Calculated properties

| compound | system | theory | remark | Si-29 contact hyperfine constant [MHz] | axial component b of the ²⁹Si hyperfine tensor (A∥ = a + 2b) [MHz] |
|---|---|---|---|---|---|
| beta-silicon nitride | antisite silicon on the nitrogen sublattice, charge +2, spin 1/2, on the N site with 3 Si at a mean 1.73 Å, about C1 symmetry, nucleus: Si with 3 N at 1.70 to 1.72 Å and 1 Si at 2.22 Å, 2.22 Å from the atom with the most spin | r2SCAN on HSE06 geometries | the isotropic part lacks core polarization | -17.7 | -4.51 |
| diamond cubic silicon | substitutional boron atom adjacent to a substitutional gold atom, charge +1, spin 1/2, about C3v symmetry, nucleus: Si with 4 Si at 2.35 to 2.38 Å, 6.2 Å from the atom with the most spin, mean of 3 alike | DD-PBE0 on HSE06 geometries | sensitive to the k-mesh; the isotropic part lacks core polarization | -9.30 | -3.64 |